{"formula": "(100) In3Pd4Hf surface", "sg": "I4/mmm, no. 139", "case": "t_film = 11.6 Å", "xc": "DFT (PBEsol)", "vacuum work function [eV]": 4.54}
{"formula": "MgScIr2Ga2", "case": "(11-20) film, about 9 Å thick", "xc": "DFT (r2SCAN)", "remark": "doubtful", "DOS within ~0.2 eV of EF [states/eV per atom]": 0.407}
{"formula": "Pb8S3Se3Te2", "sg": "Pm, no. 6", "case": "V_{Pb}⁰ (site 3 of 8), relative to the pure elements, supercell of 32 atoms", "xc": "r²SCAN+rVV10", "energy of formation [eV]": 2.42}
{"formula": "Bi2Sr3", "sg": "R-3c, no. 167", "case": "Sb_{Bi}, sublattice concentration 1/12", "xc": "hybrid DFT (HSE06)", "theoretical widest DOS gap near the Fermi level EF [eV]": 1.052, "theoretical energy of the lowest unoccupied state relative to the highest occupied state [eV]": 1.052}
{"formula": "Ni2Ge", "sg": "P63/mmc, no. 194", "case": "Sb_{Ge}, sublattice concentration 1/12", "xc": "optB88-vdW", "remark": "doubtful: it includes the strain energy of another functional's geometry", "substitution energy E_sub [eV]": 1.01}
{"formula": "CuCr3TiTe8", "sg": "R3m, no. 160", "xc": "SevenNet-l3i5 (machine-learned potential)", "K0 [GPa]": 34}
{"formula": "(11-20) LaRbS2 surface", "sg": "R-3m, no. 166", "case": "t_film = 4.3 Å", "xc": "DFT (PBEsol)", "ionization energy [eV]": 4.66}
{"formula": "(110) PdCsBr3 surface", "sg": "C2/c, no. 15", "case": "t_film = 19.0 Å", "xc": "hybrid DFT (HSE06)", "electron affinity (EA) [eV]": 3.77}
{"formula": "Ni2CoMo", "sg": "Cmcm, no. 63", "xc": "TM", "DOS within ~0.2 eV of EF [states/eV per atom]": 0.878}
{"formula": "Al2Ir3Mn", "sg": "P-3m1, no. 164", "xc": "DFT (PBEsol)", "elastic stiffness constant C13 [GPa]": 143.2, "elastic stiffness constant C33 [GPa]": 453.7, "elastic stiffness constant C44 [GPa]": 108.1, "maximum local spin moment [μ_B]": 3.411, "Voigt-Reuss-Hill Poisson ratio ν_VRH": 0.292, "polycrystalline longitudinal elastic wave velocity vl [km s⁻¹]": 5.374}
{"formula": "SrPtAu11", "sg": "P-1", "case": "neutral H interstitial, 26-atom cell", "xc": "vdW-DF-cx", "DOS within ~0.4 eV of EF [states/eV per atom]": 0.259}
{"formula": "Sn3HfS5Se3", "sg": "Pm, no. 6", "case": "V_{Se}⁰ (next to 1 Hf and 2 Sn), relative to the pure elements, supercell of 36 atoms", "xc": "rVV10", "energy of formation [eV]": 1.27}
{"formula": "(001) AuHf4S8 surface", "sg": "F-43m, no. 216", "case": "t_film = 15.6 Å", "xc": "WC", "DOS within ~0.2 eV of EF [states/eV per atom]": 0.296}
{"formula": "ZrS2Br2", "case": "S_{Br}⁰ in a sheet, relative to the pure elements, supercell of 30 atoms", "xc": "DFT (PBEsol)", "energy of formation [eV]": 1.94}
{"formula": "(110) Sc3BC3 surface", "sg": "P4/mmm, no. 123", "case": "t_film = 11.7 Å", "xc": "r²SCAN+rVV10", "vacuum work function [eV]": 3.81}
{"formula": "Cs2Te3", "sg": "Immm", "xc": "DFT (PBEsol)", "remark": "without LO-TO splitting", "highest phonon wavenumber at q = 0 (without LO–TO splitting) [cm^-1]": 137}
{"formula": "(10-10) AlNiTh surface", "sg": "P-62m, no. 189", "case": "t_film = 18.0 Å", "xc": "DFT (r2SCAN)", "vacuum work function [eV]": 2.91}
{"formula": "KIBr2", "sg": "R-3m, no. 166", "xc": "hybrid DFT (HSE06)", "heat of formation [eV/atom]": -1.07}
{"formula": "Hg5BeTe6", "sg": "Cm, no. 8", "xc": "hybrid DFT (HSE06)", "theoretical minimum vertical band gap [eV]": 0.453}
{"formula": "BaBiBO4", "sg": "C2/m", "case": "(001) surface, 12.8 Å film", "xc": "hybrid DFT (HSE06)", "electron affinity (EA) [eV]": 1.24}
{"formula": "(110) BiSn4Te5 surface", "sg": "I4/m, no. 87", "case": "t_film = 21.1 Å", "xc": "DFT-LDA", "vacuum work function [eV]": 3.98}
{"formula": "(110) AuBa3 surface", "sg": "Cmcm, no. 63", "case": "t_film = 8.4 Å", "xc": "TM", "remark": "doubtful: it includes the strain energy of another functional's geometry", "surface energy [J m-2]": 0.53}
{"formula": "KPF6", "sg": "R-3, no. 148", "case": "O_{F}, 16.7% O doping", "xc": "r²SCAN+rVV10", "total magnetization of the cell [μ_B]": 1, "maximum local spin moment [μ_B]": 0.746}
{"formula": "CuMgCa", "sg": "Pbcm, no. 57", "case": "In_{Mg}, sublattice concentration 1/8", "xc": "DFT (r2SCAN)", "unit-cell edge length a [Å]": 5.771, "lattice constant b [Å]": 7.928, "length of lattice vector c [Å]": 5.999, "mean dopant–neighbour distance over the 6 closest atoms [Å]": 2.825, "change in cell volume per atom [%]": -0.427}
{"formula": "Ti2PBi", "sg": "P63/mmc", "case": "(11-20) surface, 3.6 Å film", "xc": "hybrid DFT (HSE06)", "DOS within ~0.2 eV of EF [states/eV per atom]": 0.414}
{"formula": "Sn2GeS3Se3", "sg": "P3m1, no. 156", "case": "Sn_{i}⁰, relative to the pure elements, supercell of 36 atoms", "xc": "optB86b-vdW", "remark": "doubtful: it includes the strain energy of another functional's geometry", "energy of formation [eV]": -0.61}
{"formula": "(11-20) GaB2P2Sb surface", "sg": "P3m1, no. 156", "case": "t_film = 9.0 Å", "xc": "DFT (r2SCAN)", "electron affinity (EA) [eV]": 4.52}
{"formula": "(001) Pd5Fe2 surface", "sg": "C2/c, no. 15", "case": "t_film = 7.0 Å", "xc": "HISS", "theoretical Eg [eV]": 0.00}
{"formula": "2H delafossite AlCuO2", "case": "Bi_{Cu}, sublattice concentration 1/8", "xc": "DFT-LDA", "remark": "doubtful: it includes the strain energy of another functional's geometry", "substitution energy E_sub [eV]": 1.10}
{"formula": "BaRuO3", "sg": "P63mc", "xc": "DFT (PBEsol)", "DOS within ~0.4 eV of EF [states/eV per atom]": 0.581}
{"formula": "RhAs", "sg": "Pnma", "case": "(100) surface, 11.2 Å film", "xc": "DFT-LDA", "DOS within ~0.2 eV of EF [states/eV per atom]": 0.655}
{"formula": "Bi2O2Se", "sg": "I4/mmm, no. 139", "case": "Cd_{Bi}, sublattice concentration 1/10", "xc": "LMBJ", "remark": "doubtful", "total magnetization of the cell [μ_B]": 1}